crystal & symmetry & case & functional & remark & result \\
\hline
orthorhombic ordered In$_{0.75}$Ga$_{0.25}$As & Amm2 & - & GGA-PBEsol & - & highest phonon frequency at q = 0 for the cell used in the calculation 243.9 1/cm; mixing enthalpy with respect to P42/mnm InAs and P42/mnm GaAs 15.38 meV per atom \\
rhombohedral LuLaN$_{2}$ & R-3m & - & SevenNet-l3i5 (machine-learned potential) & without LO-TO splitting & ω$_{max}$(Γ) 525 1/cm \\
trigonal AgGaPH & P3m1 & - & rMS-RPBEl & - & calculated minimum direct band gap 1.771 eV \\
marcasite-type osmium diantimonide & - & - & M06 & - & calculated minimum direct band gap 2.162 eV \\
trigonal Hf$_{2}$SnS$_{2}$Se$_{4}$ & P3m1 & - & HISS & - & calculated minimum direct band gap 2.369 eV \\
Ti4MgC2P & P-6m2 & - & HSE & - & ΔH$_{f}$ -0.86 eV/atom \\
monoclinic AgF$_{2}$ (silver(II) fluoride) & P2$_{1}$/c & - & HSE & - & density of states N(E) averaged over approximately E$_{F}$ ± 0.2 eV 0.395 states/eV per atom \\
Al$_{4}$GaInP$_{2}$Sb$_{4}$ & #8 & - & r²SCAN+SOC & - & ΔH$_{f}$ -0.34 eV/atom \\
orthorhombic ordered Zr$_{0.5}$Ti$_{1.5}$N & Imma & at 2 GPa & r²SCAN & - & atomic volume 13.1 Å^3/atom \\
rhombohedral ordered In$_{0.2}$Ga$_{0.4}$Al$_{0.4}$Sb & R3m & - & r²SCAN & - & atomic volume 30.3 Å^3/atom \\
tetragonal NbRu$_{5}$Al$_{4}$ & P4/mmm & - & HSE & - & density of states N(E) averaged over approximately E$_{F}$ ± 0.2 eV 0.417 states/eV per atom \\
NH4At & Imm2 & - & HSE & doubtful: the pseudopotential, basis or grid may have caused an error & calculated minimum direct band gap 6.995 eV \\
monoclinic SO$_{3}$ (sulfur trioxide) & P2$_{1}$/c & (001) biaxial strain, ε = +1.5% & SevenNet-l3i5+D3(BJ) (machine-learned potential) & without LO-TO splitting & ω$_{max}$(Γ) 1430 1/cm \\
tetragonal TaWRu$_{4}$Rh$_{2}$ & P4/mmm & - & GGA-PBEsol & - & density of states N(E) averaged over approximately E$_{F}$ ± 0.2 eV 0.833 states/eV per atom; Hill-averaged shear modulus G$_{H}$ 170.3 GPa; modulus of elasticity (Hill average) 432.9 GPa; elastic stiffness c11 571.8 GPa; elastic stiffness c12 130.3 GPa; elastic stiffness c13 243.5 GPa \\
monoclinic ordered Mg$_{0.25}$Hg$_{0.75}$Se$_{0.25}$Te$_{0.5}$S$_{0.25}$ & Pm & - & WC & - & atomic volume 28.9 Å^3/atom \\
tetragonal Ga$_{2}$SbSe$_{4}$ & I4/m & - & GGA-PBEsol & without LO-TO splitting & ω$_{max}$(Γ) 274 1/cm \\
cubic ScCdPd$_{4}$ & F-43m & - & HSE & - & density of states N(E) averaged over approximately E$_{F}$ ± 0.2 eV 0.343 states/eV per atom; Hill-averaged shear modulus G$_{H}$ 49.78 GPa; modulus of elasticity (Hill average) 133.2 GPa; elastic stiffness c11 187.8 GPa; elastic stiffness c12 111.1 GPa; elastic stiffness c44 59.26 GPa \\
tetragonal NaHgBiS$_{4}$ & I-4 & - & GGA-PBEsol & - & m$_{e}$* 0.37 mₑ \\
hexagonal W$_{5}$VN$_{6}$ & P-6m2 & - & HSE & - & calculated band gap 0.00 eV \\
Mg2VTaN4 & P2/m & on the lattice of Mg2TiTaN4 & r²SCAN & - & mean distance to the closest neighbouring atom 2.130 Å; mean V-site bond distance (CN = 6) 2.124 Å \\
ZrTa2NbB4 & Pmm2 & - & TPSS & - & ΔH$_{f}$ -0.82 eV/atom \\
monoclinic PtSeSO$_{8}$ & Cm & (010) biaxial strain, ε = +0.8% & r²SCAN+D3(BJ) & - & a-axis length 9.842 Å; unit-cell edge length b 6.623 Å; length of lattice vector c 4.690 Å; density 4.804 g/cm^3; mean distance to the closest neighbouring atom 1.607 Å; shortest O–neighbor distance in the first coordination shell 1.417 Å \\
monoclinic ZrWSe$_{4}$ & P2/m & at the lattice parameters of ZrTiSe$_{4}$ & LDA (VWN) & - & density of states N(E) averaged over approximately E$_{F}$ ± 0.2 eV 0.695 states/eV per atom \\
triclinic ordered Cs$_{1.5}$Rb$_{0.5}$PdTe$_{1.5}$Se$_{0.5}$ & P1 & - & GGA-PBEsol & doubtful & static ε$_{r}$ 11.0 \\
NiCu2 & P-62m & - & MACE-MPA-0 (machine-learned potential) & - & ΔH$_{f}$ 0.06 eV/atom \\
Au2SiS3 & Cmc21 & - & r²SCAN & - & density 6.002 g/cm^3; mean distance to the closest neighbouring atom 2.201 Å; a-axis length 12.39 Å; unit-cell edge length b 7.811 Å; length of lattice vector c 5.928 Å; mean Au-site bond distance (CN = 4) 2.650 Å \\
Al2PAs & P3m1 & +1.2% biaxial strain in the (0001) plane & r²SCAN & - & a-axis length 3.979 Å; length of lattice vector c 6.432 Å; density 3.010 g/cm^3; mean distance to the closest neighbouring atom 2.406 Å; shortest P–neighbor distance in the first coordination shell 2.381 Å; distance from phosphorus to the furthest atom in its first coordination sphere 2.414 Å \\
MgIn2Se4 & P-42m & - & BLYP & - & ΔH$_{f}$ -0.83 eV/atom \\
monoclinic YSc$_{2}$Rh$_{3}$Ni$_{6}$ & C2/m & - & r²SCAN & - & magnetic moment 0.28 μB per atom \\
orthorhombic NbPd$_{2}$ & Immm & - & HSE & - & density of states N(E) averaged over approximately E$_{F}$ ± 0.2 eV 0.488 states/eV per atom; mean Fermi velocity ⟨v$_{F}$⟩ 6.756 10⁵ m/s \\
hexagonal TaWCN & P-6m2 & - & optB88-vdW & - & atomic volume 10.8 Å^3/atom \\
cubic CdRh$_{2}$In & Fm-3m & - & PBEsol+DMFT & - & maximum long-time d-shell magnetic moment in the paramagnetic phase 0.054 μB; highest instantaneous on-site magnetic moment of the d electrons 1.116 μB; quasiparticle mass enhancement 1.177 \\